Simulation summary

[DFT (PBEsol)] Sr3ZnO4 (space group Amm2): electron effective mass = 0.38 mₑ
[DFT (LDA)] CuPt (space group #51) (remark: doubtful): average electron speed at the Fermi level = 3.185 10⁵ m/s
[MACE-MPA-0 (machine-learned potential)] ordered KAlSe1.5S0.5 (space group #6): atomic volume = 32.1 Å³ per atom
[DFT (r2SCAN)] InB3P3As (space group #8): atomic volume = 15.4 Å³ per atom